Simulation summary

| Crystal | Space group | Theory | Shear modulus (Hill average) [GPa] | Young's modulus (Hill average) [GPa] | Poisson's ratio (Hill average) | Longitudinal speed of sound in a polycrystal [km/s] | Transverse speed of sound in a polycrystal [km/s] | Elastic Debye temperature [K] |
|---|---|---|---|---|---|---|---|---|
| Mg₂Sn₂PAs₃ | C2, #5 | PET-OMAD-S (machine-learned potential) | 21.98 | 57.75 | 0.314 | 4.397 | 2.290 | 254.8 |